compound; space group; system; functional; remark; result
gallium mononitride; -; Ga_N, charge 0, spin 1, about C3v symmetry, nucleus: Ga with 4 N at 1.95 to 1.96 Å, 3.73 Å from the atom with the most spin, mean of 3 alike; r2SCAN on HSE06 geometries; -; "nuclear quadrupole coupling constant (NQCC) of gallium-69 3.57 MHz; N↑ − N↓ in the atom's Voronoi cell -0.001 electrons"
beta-gallium sesquioxide; -; N_O-Va_O, charge +2, spin 1/2, on the O site with 4 Ga at a mean 2.01 Å and the O site with 3 Ga at a mean 1.87 Å, about C1 symmetry, nucleus: Ga with 4 O at 1.85 to 2.08 Å and 1 N at 1.93 Å, 1.93 Å from the atom with the most spin; DD-PBE0 on HSE06 geometries; -; "nuclear quadrupole coupling constant (NQCC) of gallium-69 29.2 MHz; N↑ − N↓ in the atom's Voronoi cell -0.003 electrons"
indium gallium zinc oxide; P2/m, no. 10; Si_Ga-Va_In, Ga and Zn ordered in rows, charge -1, spin 1/2, on the In site with 6 O at a mean 2.19 Å, about C1 symmetry, nucleus: Ga with 5 O at 1.87 to 2.15 Å, 4.79 Å from the atom with the most spin; DD-PBE0 on HSE06 geometries; the sign means little, as η is near 1; nuclear quadrupole coupling constant (NQCC) of gallium-69 -7.59 MHz